r²SCAN ΔSCF on r²SCAN+rVV10 geometries predicts that a Cl atom (bonded to Al of the surface) of reacted SiHCl3 (split into Cl2HSi (on Al) and Cl (on Al)) on bare Al(111) surface (θ = 0.91 nm⁻²) (remark: not checked against measurements; other products may be lower) has a BE(Cl 2p3/2) + Φ(adsorbate-free surface) − BE(Cl 2p3/2, Cl bonded to Si in SiHCl3 gas) of -4.38 eV, a Cl 2p3/2 BE shift, initial-state part (adsorbate-free surface WF added, reference: Cl bonded to Si in gas-phase SiHCl3) of -1.65 eV and a Cl 2p3/2 BE shift due to final-state effects, referenced to Cl bound to Si in SiHCl3 vapor (WF of the adsorbate-free surface added to the BE) of -2.73 eV.
r²SCAN ΔSCF on r²SCAN+rVV10 geometries predicts that a Cl atom (bonded to Ti of the surface; one of 2 alike) of reacted WCl6 (split into Cl4W (on N and Ti) and 2 × Cl (on Ti)) on clean TiN(100) surface (θ = 0.86 nm⁻²) (remark: not checked against measurements; other products may be lower) has a BE(Cl 2p3/2) + Φ(adsorbate-free surface) − BE(Cl 2p3/2, Cl bonded to W in WCl6 gas) of -5.18 eV, a Cl 2p3/2 BE shift, initial-state part (adsorbate-free surface WF added, reference: Cl bonded to W in gas-phase WCl6) of -3.55 eV and a Cl 2p3/2 BE shift due to final-state effects, referenced to Cl bound to W in WCl6 vapor (WF of the adsorbate-free surface added to the BE) of -1.63 eV.